SevenNet-l3i5+D3(BJ) (machine-learned potential) run on SrCaSn2O6 (strontium calcium tin oxide) (P4/mmm) (remark: without LO-TO splitting) finished: ω_max(Γ) = 787 cm-1
DFT-LDA run on α-AlH3, (0001) biaxial strain, ε = -2.4% (remark: without LO-TO splitting) finished: ω_max(Γ) = 1895 cm-1